First-principles data

Calculations on Na<sub>2</sub>Tl<sub>2</sub>Se<sub>3</sub> (#12) with r2SCAN+rVV10 shifted to the HSE06 gap yield a refractive index n (λ → ∞) of 3.55, a high-frequency dielectric constant of 12.6, a double refraction at long wavelengths of 2.686, a Δn at 589 nm of 1.943, a lowest photon energy with direct absorption coefficient α<sub>dir</sub> ≥ 1 μm⁻¹ of 0.97 eV and a theoretical absorption threshold measured from the band-gap energy of 0.22 eV.

Calculations on Ra(OH)Cl (Pnma) with r2SCAN shifted to the HSE06 gap yield a lowest photon energy with direct absorption coefficient α<sub>dir</sub> ≥ 1 μm⁻¹ of 6.21 eV, a theoretical absorption threshold measured from the band-gap energy of 0.04 eV, a lowest photon energy with direct absorption coefficient α<sub>dir</sub> ≥ 10 μm⁻¹ of 7.27 eV, a direct-transition absorption coefficient α(589 nm) of 0.00 per μm and a photovoltaic efficiency limit of a 0.5 μm film from direct optical transitions of 0.0 %.

With r²SCAN, we obtain for Sr10N5Br4Cl (R-3m) an atomic volume of 24.2 Å³ per atom.

With r²SCAN, we obtain for CoCuZnGa (#99) a N(E<sub>F</sub>) of 0.34 per eV per atom.

Calculations on Rb<sub>2</sub>F<sub>13</sub> (#2) with r²SCAN yield a conduction-band density-of-states effective mass of 6.9 m0, an effective density of states in the conduction band at 300 K of 4.5e+20 cm⁻³, a separation between the lowest conduction band and the next one of the same spin of 0.58 eV, an exchange splitting between the conduction band minima of the two spin channels of 0.69 eV, a hole effective mass of 8.1 m0 and a hole DOS mass m<sub>dh</sub> of 9.7 m0.

With r²SCAN, we obtain for SrMgAg<sub>2</sub>Al<sub>2</sub> (#164) a number of electrons in occupied 4d states per Ag atom of 9.8, an occupied Ag 4d band centre relative to E<sub>F</sub> of -5.61 eV, a number of electrons in occupied 3p states per Al atom of 2.9 and an occupied Al 3p band centre relative to E<sub>F</sub> of -2.34 eV.

With r²SCAN, we obtain for ordered TiNiCuIn<sub>0.5</sub>Ga<sub>0.5</sub> (#115) a plasma energy of 3.09 eV, a Fermi-surface rms average of v<sub>F</sub> of 3.34 ×10⁵ m/s, a ρ·λ of 18.0 ×10⁻¹⁶ Ω m², a lowest free-carrier plasma energy of 2.91 eV, a highest plasma frequency ω<sub>p</sub> in any direction of 3.18 eV and a resistivity–mean free path product along the best axis of 17.0 ×10⁻¹⁶ Ω m².

With r²SCAN, we obtain for Co<sub>2</sub>Ni<sub>3</sub>Pt (#166) a logarithmic derivative of the magnetic moment with respect to volume of 0.52 and a bulk modulus B of 220 GPa.

Calculations on δ-SrSiO<sub>3</sub> with r²SCAN yield a r2SCAN band gap without spin-orbit coupling of 5.15 eV.

Calculations on Sr<sub>4</sub>GeN<sub>4</sub> (#14) with r2SCAN shifted to the HSE06 gap yield a refractive index n (λ → ∞) of 2.36, a high-frequency dielectric constant of 5.56, an optical constant n at 589 nm of 2.67, a double refraction at long wavelengths of 0.111, a Δn at 589 nm of 0.151 and a lowest photon energy with direct absorption coefficient α<sub>dir</sub> ≥ 1 μm⁻¹ of 2.03 eV.

With r2SCAN+rVV10, we obtain for C14H13BrClN3O3 (P-1) a Cl NQCC (absolute value) of 69.5 MHz and a highest pure quadrupole resonance frequency of chlorine of 34.8 MHz.

Calculations on HfNb<sub>3</sub>Mo<sub>2</sub> (#123) with r²SCAN yield a N(E<sub>F</sub>) of 1.07 per eV per atom.

With r2SCAN+rVV10, we obtain for Al2S2BrCl (Cm) an energy separation between the two highest valence bands of 0.20 eV.

Calculations on Y<sub>6</sub>Pd<sub>2</sub>C (#14) with r²SCAN yield a minimum Y–C interatomic distance of 2.44 Å and a minimum Y–Pd interatomic distance of 2.85 Å.

Calculations on Ti<sub>2</sub>Mn<sub>3</sub>Ru (#194) with r²SCAN yield a mean net atomic charge of Ti from Bader analysis of 1.29 e, a mean net atomic charge of Mn from Bader analysis of -0.31 e and a mean net atomic charge of Ru from Bader analysis of -1.65 e.

Calculations on SrLa<sub>2</sub>Zn (#123) with r²SCAN yield a CIELAB lightness L* of 80, a CIE 1976 a* coordinate of 2, a b* value of -4 and a CIELAB chroma C* of 4.